Q: What does r2SCAN + harmonic transition-state theory give for O vacancy in the vicinity of the a-InGaZn4O7/a-HfO2 interface (1.8 Å into the amorphous HfO2 from interface 1, total charge +2, reaction: H in the O vacancy + H on a nearby anion → the vacancy + H2) (remark: one path at one site in one model; may include a change elsewhere in the stack; only H's modes are counted, with one too many at the saddle; no tunnelling; not checked against measurements)?
A: The reverse H/D kinetic isotope effect at 125 °C is 1.1 and the reverse H/D kinetic isotope effect at 400 °C is 1.2.

Q: What does optB88-vdW//rev-vdW-DF2 give for BCl3(a) → BCl2(a) + Cl(a) on the Mo(321) surface with a preadsorbed boron density of 23.4 atoms/nm² (supercell area of 1.11 nm²) (remark: the same calculation in rev-vdW-DF2 missed its lab check on clean surfaces' barriers; the layer has a lower arrangement that the search missed; the saddle has no imaginary mode on a rigid slab; the surface itself rearranges; counts from the reactant's rearranged layer; the clean surface was searched harder than the layer)?
A: The ETS(covered) − ETS(clean), both relative to the gas phase is 1.52 eV.

Task: estimate the ωB97M(2)//PBE0-D3(BJ) result for the gas-phase reaction SnMe3Br → SnMe3 + Br.
Answer: enthalpy of bond dissociation at 298 K 363.7 kJ/mol

Task: estimate the r2SCAN-D4//ωB97X-D3(BJ) result for the gas-phase dissociative ionization e⁻ + MoCl2(OEt) → MoCl(OEt)⁺ + Cl + 2 e⁻ (remark: not checked against measurements).
Answer: thermochemical onset at 0 K 11.48 eV

Q: What does r2SCAN+rVV10 on rescaled rev-vdW-DF2 geometries give for Si in place of one Rh atom in the top plane of the stepped Rh(211) surface (remark: the same calculation in rev-vdW-DF2 missed its lab check on pure metals; the slab may have a lower magnetic state)?
A: The E_f(Si_Rh) with respect to solid Si and Rh is -2.42 eV and the solute segregation energy (zero at the corresponding site 4.5 Å deep, negative where this site is more stable) is -1.21 eV.

Q: What does ωB97M-V/SMD//B3LYP-D4 with no outer waters give for the aqueous conversion of [Al(C3H2O4)(H2O)4]⁺ (octahedral, singlet, ligand bound by 2 carboxyl O) to [Al(C3H3O4)(OH)(H2O)4]⁺ (octahedral, singlet, ligand bound by 1 carboxyl O, protonated at carboxyl O) (balanced by liquid water; ligand, in any protonation state: malonate) (remark: not checked against measurements)?
A: The standard Gibbs energy difference (products − reactants) at 25 °C is 39.2 kJ/mol.

Q: What does transition-state theory on rev-vdW-DF2//r2SCAN+rVV10 give for the reaction [C2H3O2]* + HfI4 → I* + [C2H3O2]HfI3 at a full inhibitor layer of acetic acid (bound by AcOH + NH2* → C2H3O2* + NH3; 4.3 per nm²) on NH2/NH-terminated amorphous Si3N4 (4.3 NH2/nm², 4.3 NH/nm²) (1.16 nm² slab cell, gas phase at 10 Pa) (remark: not checked against measurements; its edge-sharing tetrahedra may be unusually reactive; one patch of a glass that a learned potential made; the slab has a lower form; with estimated vibrations)?
A: The log10 of the net turnover frequency in s⁻¹ at 150 °C, neglecting competing reactions is -21.1, the log10 of the net turnover frequency in s⁻¹ at 250 °C, neglecting competing reactions is -17.5 and the log10 of the net turnover frequency in s⁻¹ at 350 °C, neglecting competing reactions is -15.1.

Task: estimate the B3LYP-D4/C-PCM with 12 explicit outer waters result for the aqueous [Cu(P2O7)(H2O)3]²⁻ ion (square pyramidal, doublet, ligand bound by 2 phosphoryl O; ligand, in any protonation state: pyrophosphate).
Answer: average Cu–O(phosphoryl) bond length 1.954 angstrom, mean Cu–O(water) bond distance 2.151 angstrom, number of hydrogen bonds donated to outer-sphere water molecules 3 and number of H-bonds accepted by the solute from the outer waters 11